r2SCAN+rVV10//rev-vdW-DF2 predicts that CH₃CH₂CH₂(ads) → CH₃CHCH₂(ads) + H(ads) on Si-terminated tetragonal MoSi₂(112) (remark: not checked against measurements) has a reaction energy with each species adsorbed separately of 0.20 eV.

DFT (r2SCAN) gives an O atom (bonded to 1 In and 3 Zn; 2.80 Å from the defect) at an O vacancy holding one H (charge +1; as H on metal; the missing O was bonded to 4 Zn; nearest metals Zn at 1.8 Å, Zn at 1.8 Å, Zn at 2.4 Å, Zn at 2.9 Å and Zn at 3.1 Å) in amorphous In-Zn oxide (In:Zn = 1:5) (remark: not checked against measurements; a learned potential made the glass; without the cell's charged background, about 0.2 eV higher per unit of positive charge; with the core hole its sign may differ) an O 1s XPS binding energy shift (initial-state approximation) referenced to the mean of all O sites in the defect-free film of 0.17 eV and an O 1s BE shift (initial state only, same atom, defective minus pristine) of -0.02 eV.

hybrid DFT (HSE06) gives Sn on Hf's site in monoclinic HfO2 (P21/c) (charge -1, spin 1/2, about C1 symmetry, nucleus: O with 3 Hf at 2.12 to 2.19 Å and 1 Sn at 2.31 Å, 2.31 Å from the atom with the most spin) (remark: this charge is never the stable one) an integrated p spin density inside the atomic PAW sphere of 0.059 electrons.

DFT (r2SCAN) predicts that NbRh (Pmma) (remark: not checked against measurements; the lattice has imaginary phonons at 295 K in one or more functionals) has a G/A (ballistic) across (111) of 1.03 ×10¹⁵ S/m² and a ballistic conductance per area, mean over all planes of 0.923 ×10¹⁵ S/m².

DD-RSH-CAM predicts that Co on Si's site in Si2ON2 (Cmc21) (remark: less sure for a partly filled d or f shell; a charge may not be stable; the carriers may be the host's own; the host's gap may be too wide; this method missed its lab check) has a (3+/2+) thermodynamic transition level above the valence band edge of 0.16 eV, a (3+/2+) thermodynamic transition level below the conduction band edge of 7.95 eV, a (2+/+) thermodynamic transition level above the valence band edge of 0.18 eV, a (2+/+) thermodynamic transition level below the conduction band edge of 7.93 eV, a (2−/4−) thermodynamic transition level above the valence band edge of 8.07 eV and a (2−/4−) thermodynamic transition level below the conduction band edge of 0.04 eV.

LAK predicts that MgOs3B4 (Cmcm) (r2SCAN structure, axes a < c < b) has a (ρ₀λ)_a, constant mean free path of 16.9 ×10⁻¹⁶ Ω m², a ρ₀λ product along b (constant mean free path approximation) of 56.0 ×10⁻¹⁶ Ω m², a c-axis ρ₀λ figure of merit in the constant-mean-free-path approximation of 10.5 ×10⁻¹⁶ Ω m² and a resistivity × mean free path (constant MFP, based on direction-averaged conductivity) of 17.5 ×10⁻¹⁶ Ω m².

LAK on r2SCAN geometries gives a Zn atom (bonded to 5 O at 1.91 to 2.45 Å) in amorphous In-Zn-O with In:Zn = 1:1 (quenched sample no. 2, free of defects) (remark: such values missed their lab check; a learned potential made the glass) a QCC C_Q for Zn-67 of 22.7 MHz.

ωB97M-V//r2SCAN+rVV10 gives an inhibitor layer of pyridine (bound by pyridine → pyridine*) on a-Ta₂O₅ slab with 4.7 surface OH per nm² (surface cell area 1.27 nm²) (remark: r2SCAN+rVV10 missed its lab check on layers' densities and losses; one more molecule would fit; one patch of a glass that a learned potential made; the slab has a lower form) a stepwise reaction energy per added molecule for a coverage increase from 0.8 to 1.6 molecules/nm² of -1.37 eV and a stepwise reaction energy per added molecule for a coverage increase from 1.6 to 2.4 molecules/nm² of -0.92 eV.

RPBE ΔSCF on r2SCAN+rVV10 geometries gives a Cl atom (in Cl4Mo; bonded to Mo; one of 2 alike) of reacted MoCl5 (split into Cl4Mo (on Mo and O) and Cl (on Mo)) on half-monolayer (2×1) phase of O in triply coordinated sites on Mo(110) (areal coverage of 0.89 per square nanometer) (remark: not checked against measurements; other products may be lower) a Cl 2p3/2 core-electron binding energy shift (ΔCEBE) relative to Cl bound to H in an isolated HCl molecule once the adsorbate-free substrate's work function is added of -4.87 eV.

hybrid DFT (HSE06) gives cation–anion codoped Pca2₁ ZrO₂ (La on 6.25% of cation sites, H on 3.12% of anion sites) (fully relaxed, single Zr₃₀La₂O₆₂H₂ SQS) (remark: not checked against measurements) a cell parameter a of 5.295 Å, a unit-cell parameter b of 5.087 Å and a c lattice parameter of 5.121 Å.

DFT (r2SCAN) predicts that interstitial O in a non-crystalline In-Ga-Zn mixed oxide (In:Ga:Zn = 1:2:1 by moles of metal) (at a site where it rests at charge 0 as a peroxide ion, with O bonded to Zn at 2.00 Å, Zn at 2.03 Å, Zn at 2.14 Å, and O bonded to Ga at 2.03 Å) (remark: a learned potential made the glass; not checked against measurements, and a related check on crystals missed; a single hole may be bound too weakly; one site in one model) has an effective two-electron correlation energy (U_eff) of -1.02 eV.

HSE06 on r2SCAN+rVV10 geometries gives a 5-layer stack of BN in Ab Bc Cb Ba Ab stacking (atomic planes listed from the bottom, A/B/C for anions and a/b/c for cations) (remark: not checked against measurements) a valence band edge E_v(K) relative to the vacuum above the top surface of -6.391 eV, a contribution of layer 1 from the bottom to the valence band maximum of 100 %, a contribution of layer 2 from the bottom to the valence band maximum of 0.00 %, a contribution of layer 3 from the bottom to the valence band maximum of 0.00 %, a contribution of layer 4 from the bottom to the valence band maximum of 0.00 % and a contribution of layer 5 from the bottom to the valence band maximum of 0.00 %.

DFT (r2SCAN) predicts that an O atom (bonded to 3 In; to 4 In without the defect; 3.16 Å from the defect) at an O vacancy (charge +2; the missing O was bonded to 3 In; nearest metals In at 2.1 Å, In at 2.5 Å, In at 3.3 Å, In at 3.4 Å and In at 3.5 Å) in In₂O₃ (amorphous) (remark: such values missed their lab check; a learned potential made the glass; includes a lasting rearrangement of the glass) has a ¹⁷O quadrupolar coupling constant C_Q of -2.93 MHz and a η_Q of 0.79.

DFT (r2SCAN) predicts that a single Cl-for-O substitution in a low-density model of amorphous InGaZnO₄ at 5.53 g/cm³ (on the oxygen site formerly bound to gallium at 1.86 Å, zinc at 1.94 Å and indium at 2.32 and 2.40 Å) (remark: a learned potential made the glass; not checked against measurements; one site in one model; in a larger cell the conduction band may take its electrons; the ion has left its site, so it's more like an interstitial near a neutral vacancy; includes a lasting rearrangement of the glass; a lower form of another sort isn't counted) has a (+/−) thermodynamic transition level below the conduction band edge of -0.41 eV.

ωB97M-V//ωB97X-D3(BJ) predicts that gaseous PCl2(NEt2) (name: dichloro(diethylamino)phosphine) (remark: the ion is at best metastable) has a cation relaxation energy (E_relaxed − E_neutral geometry) of -0.66 eV.

r2SCAN-D4//ωB97X-D3(BJ) predicts that the gas-phase dissociative ionization e⁻ + RuCp(CO) → RuCp + CO⁺ + 2 e⁻ (remark: not checked against measurements) has a thermochemical threshold E_th(0 K) of 16.63 eV.